DFT results

When a Zn atom (bonded to 4 O; 3.12 Å from the defect) at an O vacancy holding one H (charge -1; as H on metal; the missing O was bonded to 3 In and 1 Zn; nearest metals In at 2.0 Å, In at 2.1 Å, Zn at 2.4 Å, Zn at 3.2 Å and Zn at 3.2 Å) in amorphous InGaZnO_x (In/Ga/Zn molar ratio 2/1/3) is calculated with HSE06 on r²SCAN geometries (remark: such values missed their lab check; a learned potential made the glass; it may ionize in a larger cell; metals trap two of the electrons, and in HSE06 such forms are almost never as stable as charge +1; includes a lasting rearrangement of the glass), the QCC C_Q for Zn-67 is 13.7 MHz.

When a Pt dopant on a Ga site (PtGa) in GaN (charge -1, spin 1, about C3v symmetry, nucleus: Ga with 4 N at 1.93 to 1.95 Å, 6.38 Å from the atom with the most spin, mean of 6 alike) is calculated with hybrid DFT (HSE06) (remark: the sign means little, as η is near 1), the ⁶⁹Ga quadrupolar coupling constant CQ is 3.45 MHz and the nuclear quadrupole coupling asymmetry η is 0.96.

When near-interface oxygen vacancy in a-La2O3/a-SiO2 (1.8 Å into the amorphous La2O3 from interface 1) is calculated with DFT (r2SCAN) (remark: one site in one model; shallow levels aren't counted; the defect moves or rebonds away from this site; a lower structure may be missing), the stable charge state at the VBM of amorphous La2O3 is 2 e and the stable charge state at the CBM of amorphous La2O3 is 0.00 e.

When the band of the Si-Cl stretch of Cl bonded to Si (one mode per cell) at the reacting site before the step Cl* + H* → HCl(g) (at neighbouring atoms of two dimers in one row (Si-Cl and C-H)) on otherwise adsorbate-free Si(001)(2×1) (2.4 nm² cell) is calculated with rev-vdW-DF2, the ⟨d⟩ of the stretching bonds is 2.114 Å.

We ran TASK on r²SCAN geometries on AlSb (F-43m) with Te on 1.56% of the Sb sites (2.7×10²⁰ cm⁻³) (periodic array of neutral dopants, at the undoped r2SCAN+rVV10 lattice, no spin-orbit coupling) (remark: not checked against measurements) and found that its v_doped/v_undoped (band velocity at the Fermi surface, supercell folding corrected) is 0.99, its Bloch character of the unfolded band at the Fermi energy is 91 %, its relative Te weight in the band's Fermi-surface states is 3.3 % and its fraction of the band on the replaced host atom prior to doping, at the Fermi surface is 0.9 %.

We ran harmonic transition-state theory on optB88-vdW//rev-vdW-DF2 on the reaction Mo(PhMe)2* → Mo(PhMe)* + PhMe* on Mo(110) precovered with 9.1 NH per nm² (1.75 nm² cell) (remark: the same calculation in rev-vdW-DF2 missed its lab check on clean surfaces' barriers; the layer has a lower arrangement that the search missed; the path may rise further; only an estimate, as no saddle converged; may be too fast, as any rise to the separated fragments isn't counted) and found that its log10 k_fwd (s⁻¹) at 200 °C is 5.9, its log10 k_fwd (s⁻¹) at 300 °C is 7.1 and its log10 k_fwd (s⁻¹) at 400 °C is 7.8.

We ran HISS on a Pd dopant on a Zr site (PdZr) in baddeleyite (ZrO2) (net spin 1 μB at charge -1 and 0 μB at charge -2, in a metastable form at charge -1) (remark: the host also self-traps holes; such values missed their lab check) and found that its vertical transition energy for radiative hole capture, initial charge state -2 is 1.32 eV and its E_abs for hole photoemission to the valence band from q = -1 (vertical) is 3.83 eV.

When Sn on Zn's site near the interface of amorphous Al2O3 on amorphous InGaZn4O7 (3.7 Å into the amorphous InGaZn4O7 from interface 2, at a site bonded to 5 O, Fermi level at the VBM of amorphous InGaZn4O7, against grey Sn and hcp Zn) is calculated with HISS (remark: one site in one model; a hybrid's energy for a metal is a doubtful reference; not checked against measurements), the ΔEf, charge state +2 is -5.52 eV.

When grain boundary diffusion of Zn along the Σ5 (210)[001] symmetric tilt grain boundary in fcc Rh is calculated with DFT (r2SCAN) (remark: this method missed its lab check), the Q ∥ [001] (incl. any defect formation) is 1.77 eV, the Q ∥ [1-20] (incl. any defect formation) is 2.24 eV, the activation energy in the easiest direction minus the bulk value is -1.71 eV and the ΔQ + E_seg for the direction of lowest activation energy, with ΔQ = Qgb − Q_bulk is -1.96 eV.

When diffusion of interstitial N in VSi2 in P6222 (in the fastest direction, within the (001) plane, under 1 bar of N2, as if the solution stayed dilute and no compound formed) is calculated with r²SCAN + harmonic transition-state theory (remark: not checked against measurements), the base-10 logarithm of the permeability in atoms per meter per second at 100 °C is -17.1, the base-10 logarithm of the permeability in atoms per meter per second at 400 °C is -1.7 and the base-10 logarithm of the permeability in atoms per meter per second at 800 °C is 5.5.

When C diffusion along the coherent interface of Rh(111) with Ru(0001) (matched at 1:1 surface cells, rotated by 0°, Ru strained by -0.6% and -0.6%) is calculated with DFT (r2SCAN) (remark: this method missed its lab check; an idealized interface), the E_seg relative to the most stable bulk Rh site (negative = bound) is -0.07 eV.

We ran PBE0-D3(BJ)//ωB97X-D3(BJ) on an intermediate of the gas-phase silylation Ti(N(CH3)2)4 + SiH2Cl2 → Ti(N(CH3)2)3(SiHCl2) + HN(CH3)2 (singlet, whose only reacting bonds are the old Ti-N and the new H-N) (remark: not checked against measurements) and found that its enthalpy relative to the separated reactants at 298 K is 51.4 kJ/mol.